First-principles data

1. Ba2Pd3P3 (Immm), on the lattice of Ba2Pd3As3: DFT (PBEsol) density of states within about 0.4 eV of the Fermi energy 0.414 states/eV per atom
2. Ag2HgGeSe2Te2 (P1), P1 order with 50% unlike pairs: hybrid DFT (HSE06) (remark: doubtful: it includes the strain energy of another functional's geometry) energy difference ΔE with respect to the C2 ordered configuration 61.64 meV per atom
3. ScHfIrCo (F-43m), -1% biaxial strain in the (110) plane: DFT (LDA) mean atomic volume 15.3 Å3/atom
4. triclinic MgCd3ZnS3Se2 (P1), P1 atomic arrangement with 47% mixed pairs: hybrid DFT (HSE06) configurational energy relative to the ordered Cm structure containing 37% unlike pairs -10.84 meV per atom
5. tetragonal Ag3Mg2F7 (I4/mmm), under an applied pressure of 16 GPa: hybrid DFT (HSE06) theoretical E_g^dir 4.022 eV, median of the energy distribution of optical transitions 13.70 eV
6. tetragonal CaCoNiSi2 (I-4m2): PET-OMat-S (machine-learned potential) softest optical mode frequency at q = 0 (negative if unstable) 186.6 cm⁻¹
7. PtS2Cl6 (P-1): HSE06+D3(BJ) (remark: doubtful) hole effective mass m_h* harmonically averaged over directions 1.773 m_0
8. tetragonal BaMg2LaFe (P4/mmm), P4/mmm site ordering: DFT (PBEsol) mean atomic volume 27.2 Å3/atom